Calculated properties

Q: What does r2SCAN+rVV10 give for pyrochlore Sc2Ge2O7?
A: The B_0 is 239 GPa.

Task: estimate the perturbation theory (r2SCAN) result for trigonal Sb2Te3 (space group P-3m1) (temperature: 300, bands: hse06, carriers: holes, doping: 19).
Answer: ε_∞ used in AMSET 29.4

Q: What does DFT (r2SCAN) give for the (0001) surface of BeGaBO4 (space group R-3)?
A: The surface formation energy is 0.97 J m⁻².

Task: estimate the DFT (r2SCAN) result for cubic Y3MgN(210) (space group Pm-3m).
Answer: surface formation energy 1.30 J m⁻²

Task: estimate the DFT (r2SCAN) result for HfTiCoCu (space group F-43m).
Answer: atomic volume 15.2 Å3/atom

Task: estimate the r2SCAN+U result for rhombohedral Cu8ZnCoTa6O24 (space group R3).
Answer: heat of formation -2.06 eV per atom

Task: estimate the DFT (r2SCAN) result for Ti2InN MAX phase.
Answer: modulus of rigidity 95 GPa and Young's modulus 235 GPa

Task: estimate the Boltzmann equation in r2SCAN result for orthorhombic BaSnGeSbAs (space group Pmm2) (remark: without scattering by electrons).
Answer: lattice thermal conductivity anisotropy ratio κ_max/κ_min at room temperature (BTE, r2SCAN) 1.38, smallest eigenvalue of the κ_L tensor at room temperature (r2SCAN-BTE) 0.54 W/mK and mean κ_lat at room temperature obtained by solving the phonon Boltzmann equation with r2SCAN force constants 0.65 W/mK

Task: estimate the DFT (r2SCAN) result for rhombohedral PtTe (space group R-3m).
Answer: magnetic moment 0.00 μ_B/atom

Task: estimate the r2SCAN+U result for monoclinic Ag5Ni2V3O12 (space group C2).
Answer: atomic volume 13.9 Å3/atom

Task: estimate the linear response in r2SCAN result for Tc8RhGe (space group Amm2).
Answer: λ 0.73

Task: estimate the r2SCAN+rVV10 result for tetragonal In2GeSe(001) (space group I-42d).
Answer: surface formation energy 0.75 J m⁻²

Q: What does AMSET without the carriers' screening of phonons (r2SCAN's bands fitted to HSE06's, with spin-orbit coupling) give for SnGeSe4 (space group P4122) (temperature: 900, bands: hse06, carriers: holes, doping: 19)?
A: The p-type Seebeck coefficient S (10¹⁹ cm⁻³, 900 K, AMSET) is -170 uV/K, the AMSET power factor S²σ at optimal hole doping at 900 K is 20.3 μW/(cm K²), the peak thermoelectric power factor (PF) for holes along the most favorable axis calculated with AMSET at 900 K is 21.1 μW/(cm K²), the best-to-worst-axis S²σ ratio at 900 K from AMSET, at the hole concentration that maximises the best-axis S²σ is 1.1 and the ZT_max (p-type, T = 900 K, κ_ph assumed) is 1.25.

Q: What does DFT (r2SCAN) give for monoclinic Cu2ZnGeTeS3 (space group Cm)?
A: The magnetic moment is 0.00 μ_B/atom.

Q: What does Meep, on r2SCAN with the gap of HSE06 give for SnGe6Si (space group I-42m)?
A: The 365 nm extinction ratio as a wire-grid polarizer is 48.2 dB and the TM transmittance of the wire-grid polarizer at 365 nm is 56 %.

Q: What does phonons at Γ and the response to a field (r2SCAN+rVV10) give for tetragonal In4SnTe4 (space group I-4) (temperature: 600, bands: hse06, carriers: electrons, doping: 19)?
A: The DC dielectric constant specified in the AMSET settings is 13.6 and the polar phonon effective energy ħω_eff is 17 meV.

Q: What does DFT (r2SCAN) give for Pr2Fe2O3Te2 (space group I4/mmm) (remark: 4f moments left out)?
A: The magnetic moment is 0.00 μ_B/atom.

Task: estimate the DFT (r2SCAN) result for trigonal Ni2Be2P (space group P-3m1).
Answer: heat of formation -0.26 eV per atom

Task: estimate the a switching path (energies and Berry phases in r2SCAN) result for orthorhombic RbSbSiO5 (space group Pna2_1).
Answer: intrinsic coercive field 8.4 MV/cm

Task: estimate the DFT (r2SCAN) result for trigonal TiVC2 (space group P-3m1).
Answer: atomic volume 9.5 Å3/atom

Q: What does r2SCAN+rVV10 give for the (0001) surface of Rh3Ge2Sb (space group P6/mmm) (remark: perhaps lowered by a distortion)?
A: The surface formation energy is 1.46 J m⁻².

Task: estimate the DFT (r2SCAN) result for monoclinic Mn3Al2Si4 (space group C2) (remark: the magnetic order is undecided).
Answer: magnetic moment 0.11 μ_B/atom

Q: What does DFT (r2SCAN) give for the (20-21) surface of Ca2Cu9Au (space group P-6m2)?
A: The surface formation energy is 1.27 J m⁻².

Task: estimate the Boltzmann equation in PET-MAD, on a structure that the potential relaxed and DFT didn't result for rhombohedral MgCN2 (space group R-3m) (temperature: 300).
Answer: MLIP-BTE fraction of phonon thermal conductivity arising from intermode tunneling at room temperature 0.99 %, proportion of heat-carrying phonon scattering due to 4-phonon interactions at room temperature (Peierls-Boltzmann equation, machine-learning force field) 27.6 %, phonon mean free path at which the normalized cumulative κ_L reaches 0.5 (BTE with an MLFF, T = 300 K) 21.0 nm, κ_ph(300 K) along a from Boltzmann transport with a machine-learned force field 21.26 W/mK, MLIP-based phonon thermal conductivity in the b direction at room temperature from Boltzmann transport theory 21.26 W/mK and κ_ph ∥ c (300 K, BTE, ML potential) 26.53 W/mK